First-principles data

[DFT (PBE)] Mg2Cd2Zn3O7 [R3m], (0001)-plane biaxial strain: +2.4%: strain perpendicular to the (0001) plane = -1.725 %
[DFT (PBE)] Ta4WC5 [R-3m], (0001)-plane biaxial strain: -0.75%: strain perpendicular to the (0001) plane = 0.632 %
[r2SCAN meta-GGA] MoSiC2 [P3m1], (0001)-plane biaxial strain: +0.75%: strain perpendicular to the (0001) plane = -0.465 %
[DFT (PBE)] TaSiC2 [P3m1], (0001)-plane biaxial strain: +0.75%: strain perpendicular to the (0001) plane = -0.443 %
[DFT (PBEsol)] Li4Fe3NiO8 [R-3m], -1.2% biaxial strain in the (0001) plane: strain perpendicular to the (0001) plane = 0.824 %
[DFT (PBEsol)] AlNi [R-3m], +4.5% biaxial strain in the (0001) plane: strain perpendicular to the (0001) plane = -2.385 %
[DFT (PBEsol)] ordered In0.75Ga0.25P [R3m], (0001)-plane biaxial strain: -2.4%: strain perpendicular to the (0001) plane = 1.414 %
[DFT-LDA] Cr3MnSi4 [R3], (0001)-plane biaxial strain: +0.8%: strain perpendicular to the (0001) plane = -0.550 %
[DFT (PBE)] KScO2 [R-3m], (0001)-plane biaxial strain: -0.8%: strain perpendicular to the (0001) plane = 0.305 %
[rev-vdW-DF2] Ge3Br2I4 [P-3m1], (0001)-plane biaxial strain: +2%: strain perpendicular to the (0001) plane = -1.588 %
[DFT (PBE)] K2NaCl3 [P-3m1], (0001)-plane biaxial strain: +2.4%: strain perpendicular to the (0001) plane = -2.157 %
[DFT (PBE)] Mn3Ni6InGa2 [P-3m1], (0001)-plane biaxial strain: +1.2%: strain perpendicular to the (0001) plane = -0.793 %
[DFT (PBEsol)] LuInGa2O6 [P-3m1], (0001)-plane biaxial strain: -1%: strain perpendicular to the (0001) plane = 1.074 %
[PBE+D3(BJ)] Sb2Te3 [R-3m], -4.5% biaxial strain in the (0001) plane: strain perpendicular to the (0001) plane = 4.785 %
[DFT (PBEsol)] wurtzite InAs [P63mc], -2% biaxial strain in the (0001) plane: strain perpendicular to the (0001) plane = 1.169 %
[DFT (PBEsol)] ordered Cd0.25Zn0.75O [R3m], (0001)-plane biaxial strain: -0.75%: strain perpendicular to the (0001) plane = 0.641 %